DFT results

Task: estimate the PBE0-D3(BJ)//ωB97X-D3(BJ) result for electron-impact dissociative attachment of InH(NH2)2 gas forming In(NH2)2 and H⁻ (remark: not checked against measurements).
Answer: thermodynamic threshold energy at 0 K 2.30 eV

Task: estimate the B2GP-PLYP-D3(BJ)//ωB97X-D3(BJ) result for the gas-phase dissociative ionization e⁻ + GeF2(NH2) → GeF2⁺ + NH2 + 2 e⁻ (remark: not checked against measurements).
Answer: thermodynamic threshold energy at 0 K 12.86 eV

Q: What does RPBE give for a single Mo adatom on Ta(110) with Zr in a quarter of its top layer (remark: the same calculation in r2SCAN+rVV10 missed its lab check on metal adatoms; the added element's arrangement is assumed)?
A: The adsorption energy relative to the free atom (negative = bound) is -4.803 eV.

Task: estimate the ωB97M-V//ωB97X-D3(BJ) result for gaseous MoH2(CH3)Cp.
Answer: singlet–triplet gap (ET − ES) 25.5 kJ/mol

Q: What does LAK on r2SCAN geometries give for an In atom (bonded to 5 O; to 6 O without the defect; 2.54 Å from the defect) at an O vacancy (charge 0; the missing O was bonded to 3 In and 1 Zn; nearest metals In at 1.8 Å, Zn at 1.8 Å, In at 2.5 Å, In at 3.1 Å and Zn at 3.6 Å) in amorphous phase of In-Ga-Zn-O with 4:2:3 cation stoichiometry (remark: such values missed their lab check, which had only other elements; a learned potential made the glass)?
A: The indium-115 quadrupolar coupling C_Q is -155 MHz.

Task: estimate the r2SCAN+rVV10 result for a freestanding (011)-oriented ZrO2 thin film 8 cation layers thick, cut from the ferroelectric orthorhombic Pca2_1 phase (2 adsorbed H2O per face in a 38 Å² cell, negative face given 1 H⁺ taken from the positive face, polar direction c) (remark: not checked against measurements; sensitive to the arrangement of H; the k-mesh can miss a band edge).
Answer: ionisation potential at the positive polar surface 7.12 eV, ionisation energy at the polarisation's negative face 5.99 eV, electron affinity of the positive polar surface 2.84 eV, electron affinity of the negative polar surface 1.71 eV and calculated band gap Eg (counting any surface states) 4.28 eV

Q: What does HSE06 give for Au_Zn in zinc-blende ZnSe [F-43m, No. 216] (remark: a charge may not be stable)?
A: The full width at half maximum of the emission band at room temperature for electron capture at charge 0 is 0.25 eV.

Q: What does HSE06 ΔSCF on r2SCAN geometries give for V_Hf in hafnon (hafnium(IV) silicate) (charge -4, atom: O with 1 Si at 1.58 Å and 1 Hf at 2.05 Å, 2.2 Å from the defect) (remark: such values missed their lab check)?
A: The O 1s BE shift vs. pristine crystal is -2.44 eV.